* TlMo<sub>3</sub>Te<sub>3</sub>(0001) slab (P6<sub>3</sub>/m), 11.4 Å film: DFT-PBEsol mean nearest-neighbor separation 2.788 angstrom, height difference between the highest and lowest nuclei in the film 9.309 angstrom, shortest interatomic distance 2.449 angstrom
* Si<sub>2</sub>CGe(11-20) slab (R3m), 10.0 Å film: DFT-PBEsol mean nearest-neighbor separation 2.020 angstrom, height difference between the highest and lowest nuclei in the film 10.21 angstrom, shortest interatomic distance 1.833 angstrom
* MgGeP<sub>2</sub> (magnesium germanium phosphide) (I-42d), (110)-oriented surface, 8.2 Å film: DFT-r2SCAN mean nearest-neighbor separation 2.335 angstrom, height difference between the highest and lowest nuclei in the film 6.853 angstrom, shortest interatomic distance 2.189 angstrom
* Bi<sub>2</sub>S<sub>3</sub> (bismuth(III) sulfide) (R-3m), isolated sheet, 2 layers: PBE+D3(BJ) mean nearest-neighbor separation 2.777 angstrom, vertical distance between the top and bottom atoms 15.80 angstrom, average spacing between neighboring layers 9.177 angstrom
* ordered Hf<sub>0.25</sub>Zr<sub>0.75</sub>O<sub>2</sub>(010) slab (Immm), 10.4 Å film: DFT-PBE mean nearest-neighbor separation 2.035 angstrom, height difference between the highest and lowest nuclei in the film 9.511 angstrom, shortest interatomic distance 1.977 angstrom
* LiNa<sub>2</sub>SbO<sub>4</sub>(11-20) slab (P-6m2), 3.6 Å film: DFT-PBEsol mean nearest-neighbor separation 1.990 angstrom, height difference between the highest and lowest nuclei in the film 3.320 angstrom, shortest interatomic distance 1.847 angstrom
* HfNbCN (P4/mmm), (110) surface, 11.2 Å film: DFT-PBE mean nearest-neighbor separation 2.194 angstrom, height difference between the highest and lowest nuclei in the film 9.274 angstrom, shortest interatomic distance 2.093 angstrom
* ordered PdGe<sub>0.5</sub>Si<sub>0.5</sub>(100) slab (Pmn2<sub>1</sub>), 7.0 Å film: DFT-PBE mean nearest-neighbor separation 2.432 angstrom, height difference between the highest and lowest nuclei in the film 5.175 angstrom, shortest interatomic distance 2.367 angstrom